{"compound": "TaPt2S2Se4", "space_group": "P3m1", "method": "HSE12s", "DOS near EF (about ±0.4 eV) [states/eV per atom]": 0.189}
{"compound": "YWO4", "space_group": "Cmmm", "system": "neutral O vacancy (4-fold site), 24-atom cell", "method": "r2SCAN", "DOS near EF (about ±0.4 eV) [states/eV per atom]": 0.124}
{"compound": "Y2IrNi3As4", "space_group": "P-4m2", "system": "arsenic-site silicon (SiAs) (site 1 of 3), 1 in 16", "method": "r2SCAN", "DOS near EF (about ±0.4 eV) [states/eV per atom]": 0.479}
{"compound": "MgAgPdAl2", "space_group": "P-1", "method": "AM05", "DOS near EF (about ±0.4 eV) [states/eV per atom]": 0.273}
{"compound": "Nb2Mn3Si", "space_group": "P63/mmc", "method": "HSE06", "DOS near EF (about ±0.4 eV) [states/eV per atom]": 0.594, "spin polarization near the Fermi level [%]": 15.80, "largest local magnetic moment (spin contribution) [μB]": 3.848}
{"compound": "gamma-titanium monoaluminide", "system": "titanium-site yttrium (YTi), 1 in 16", "method": "PBEsol", "DOS near EF (about ±0.4 eV) [states/eV per atom]": 0.902}
{"compound": "La2Pt5Zn5", "space_group": "Pmmm", "system": "Ag substituting for Pt (next to 6 Zn), 1 in 10", "method": "mTASK", "DOS near EF (about ±0.4 eV) [states/eV per atom]": 0.399}
{"compound": "Mg4IrPdIn2", "space_group": "P-6m2", "system": "neutral vacant magnesium site (VMg) (next to 3 In, 1 Ir, 4 Mg and 3 Pd), 32-atom cell", "method": "PBEsol", "DOS near EF (about ±0.4 eV) [states/eV per atom]": 0.440}
{"compound": "Ta3Cr8Ga", "space_group": "P3m1", "method": "HSEsol", "DOS near EF (about ±0.4 eV) [states/eV per atom]": 0.450}
{"compound": "Pd7Ag5", "space_group": "Pmm2", "system": "palladium-site platinum (PtPd) (site 1 of 5), 1 in 21", "method": "PBEsol", "DOS near EF (about ±0.4 eV) [states/eV per atom]": 0.832}
{"compound": "rock-salt columbium carbide", "space_group": "Fm-3m", "system": "niobium-site iron (FeNb), 1 in 27", "method": "r2SCAN", "DOS near EF (about ±0.4 eV) [states/eV per atom]": 0.345, "spin polarization near the Fermi level [%]": -5.97, "net spin magnetic moment per cell [μB]": 3.937, "largest local magnetic moment (spin contribution) [μB]": 3.300}
{"compound": "La2Zn4Al3Si", "space_group": "P-4m2", "method": "M06-SX", "DOS near EF (about ±0.4 eV) [states/eV per atom]": 0.208}
{"compound": "TaNb2AlB8", "space_group": "P6/mmm", "system": "tantalum-site vanadium, 1 in 4", "method": "BEEF-vdW", "DOS near EF (about ±0.4 eV) [states/eV per atom]": 0.277}
{"compound": "MgTiPd14", "space_group": "P4/mmm", "method": "WC", "DOS near EF (about ±0.4 eV) [states/eV per atom]": 1.064}
{"compound": "Hf4C2AsTe", "space_group": "P-6m2", "system": "carbon-site nitrogen (NC), 1 in 8", "method": "optPBE-vdW", "DOS near EF (about ±0.4 eV) [states/eV per atom]": 0.294}
{"compound": "Ti4CO5", "space_group": "P-1", "system": "titanium-site manganese (MnTi) (next to 1 C and 5 O), 1 in 12", "method": "r2SCAN", "DOS near EF (about ±0.4 eV) [states/eV per atom]": 0.329, "spin polarization near the Fermi level [%]": -2.42, "net spin magnetic moment per cell [μB]": 4.819, "largest local magnetic moment (spin contribution) [μB]": 4.054}